HSE06@PBE run on (10-10)-oriented GaLiS2 surface (No. 164), d_slab = 9.2 Å finished: computed smallest direct gap = 2.583 eV [observed: bulk GaLiS2 (Pna21): band gap = 4.15 eV]
DFT-PBE run on AlB2-type TiB2 (P6/mmm), Sc substituting for Ti, 1 in 8 (remark: doubtful: it includes the strain energy of another functional's geometry) finished: substitution energy = 0.68 eV
DFT (LDA) run on (001)-oriented rock salt VC surface, d_slab = 12.3 Å finished: density of states within about 0.2 eV of the Fermi level = 0.542 states/eV per atom
DFT-PBE run on Al2CuAgO4 (No. 187) finished: elastic constant C33 = 480.2 GPa, elastic constant C44 = 26.01 GPa